Simulation summary

DFT (LDA) gives magnesium-doped TiO2 in the rutile phase (1 Mg replacing Ti, 1 Mg interstitial, 8-f.u. cell) (most stable ordering identified (P1), optimized at zero stress, undistorted rutile axes labeled so that a ≤ b) (remark: the same calculation in r2SCAN+rVV10 missed its lab check; undoped rutile TiO2 comes out much too soft) a soft-mode wavenumber along a of 186 cm^-1, a soft-mode frequency (E ∥ b) of 186 cm^-1, a soft-mode wavenumber along c of 147 cm^-1, a relative contribution of the soft mode to the lattice dielectric constant along a of 0.14, a proportion of the ionic dielectric response along b arising from the soft phonon of 0.17 and a soft-mode fraction of the ionic dielectric tensor component ε_ion,cc of 0.25.
DFT-PBEsol gives S-alloyed anatase TiO2 with 1 S on the O sublattice per 8 formula units (stress-free, space group P1, the ideal anatase cell's axes a ≤ b) (remark: the same calculation in r2SCAN+rVV10 missed its lab check; functionals give different space groups; the cell is polar, so this may be a frozen ferroelectric's response) a soft-mode wavenumber along a of 147 cm^-1, a soft-mode frequency (E ∥ b) of 58 cm^-1, a soft-mode wavenumber along c of 313 cm^-1, a relative contribution of the soft mode to the lattice dielectric constant along a of 0.14, a proportion of the ionic dielectric response along b arising from the soft phonon of 0.21 and a soft-mode fraction of the ionic dielectric tensor component ε_ion,cc of 0.21.
DFT (LDA) gives anatase TiO2 ((100) film at +3% biaxial strain, space group Imma, the ideal anatase cell's axes) (remark: the same calculation in r2SCAN+rVV10 missed its lab check; r2SCAN+rVV10 missed a lab check of how strain shifts anatase's soft mode) a soft-mode wavenumber along a of 290 cm^-1, a soft-mode frequency (E ∥ b) of 166 cm^-1, a soft-mode wavenumber along c of 327 cm^-1, a relative contribution of the soft mode to the lattice dielectric constant along a of 0.60, a proportion of the ionic dielectric response along b arising from the soft phonon of 0.94 and a soft-mode fraction of the ionic dielectric tensor component ε_ion,cc of 0.98.
DFT-PBEsol predicts that rutile TiO2 with 1 La for Ti and 1 P for Ti in 8 formula units (lowest arrangement found, stress-free, space group P1, the ideal rutile cell's axes a ≤ b) (remark: the same calculation in r2SCAN+rVV10 missed its lab check; the rutile cell is partly reconstructed; undoped rutile TiO2 comes out much too soft) has a soft-mode wavenumber along a of 73 cm^-1, a soft-mode frequency (E ∥ b) of 217 cm^-1, a soft-mode wavenumber along c of 194 cm^-1, a relative contribution of the soft mode to the lattice dielectric constant along a of 0.25, a proportion of the ionic dielectric response along b arising from the soft phonon of 0.10 and a soft-mode fraction of the ionic dielectric tensor component ε_ion,cc of 0.14.
DFT (LDA) gives the perovskite modification of BaTiO3 ((111) film clamped to the lattice of SrRuO3, space group R3m, pseudocubic axes a ≤ b ≤ c) (remark: the same calculation in r2SCAN+rVV10 missed its lab check; the cell is polar, so this may be a frozen ferroelectric's response; r2SCAN+rVV10 missed a lab check of how strain shifts anatase's soft mode) a soft-mode wavenumber along a of 126 cm^-1, a soft-mode frequency (E ∥ b) of 132 cm^-1, a soft-mode wavenumber along c of 132 cm^-1, a relative contribution of the soft mode to the lattice dielectric constant along a of 0.89, a proportion of the ionic dielectric response along b arising from the soft phonon of 0.52 and a soft-mode fraction of the ionic dielectric tensor component ε_ion,cc of 0.52.
DFT-PBEsol gives Ba-doped SrTiO3 perovskite (4 Ba replacing Sr per 8 f.u.) (one quasi-random cell, (001) film at 0% biaxial strain, space group Cc, pseudocubic axes a ≤ b) (remark: the same calculation in r2SCAN+rVV10 missed its lab check; for one orientation of the dopants; the cell is polar, so this may be a frozen ferroelectric's response; r2SCAN+rVV10 missed a lab check of how strain shifts anatase's soft mode; omits the quantum motion that keeps real SrTiO3 non-polar) a soft-mode wavenumber along a of 133 cm^-1, a soft-mode frequency (E ∥ b) of 133 cm^-1, a soft-mode wavenumber along c of 91 cm^-1, a relative contribution of the soft mode to the lattice dielectric constant along a of 0.29, a proportion of the ionic dielectric response along b arising from the soft phonon of 0.29 and a soft-mode fraction of the ionic dielectric tensor component ε_ion,cc of 0.16.
DFT-PBEsol gives the rutile polymorph of TiO2 ((110) film clamped to the lattice of RhO2, space group Cmm2, the ideal rutile cell's axes a ≤ b) (remark: the same calculation in r2SCAN+rVV10 missed its lab check; the cell is polar, so this may be a frozen ferroelectric's response; r2SCAN+rVV10 missed a lab check of how strain shifts anatase's soft mode; undoped rutile TiO2 comes out much too soft) a soft-mode wavenumber along a of 131 cm^-1, a soft-mode frequency (E ∥ b) of 131 cm^-1, a soft-mode wavenumber along c of 160 cm^-1, a relative contribution of the soft mode to the lattice dielectric constant along a of 0.65, a proportion of the ionic dielectric response along b arising from the soft phonon of 0.65 and a soft-mode fraction of the ionic dielectric tensor component ε_ion,cc of 0.20.
DFT-PBEsol gives TiO2 (anatase, 16 f.u.) with Ga on 1 of the Ti sites and Cl on 1 of the O sites (most stable of the configurations tested, unstressed, P1 space group, axes in the ideal anatase setting with a ≤ b) (remark: the same calculation in r2SCAN+rVV10 missed its lab check; the cell is polar, so this may be a frozen ferroelectric's response) a soft-mode wavenumber along a of 242 cm^-1, a soft-mode frequency (E ∥ b) of 232 cm^-1, a soft-mode wavenumber along c of 312 cm^-1, a relative contribution of the soft mode to the lattice dielectric constant along a of 0.23, a proportion of the ionic dielectric response along b arising from the soft phonon of 0.46 and a soft-mode fraction of the ionic dielectric tensor component ε_ion,cc of 0.24.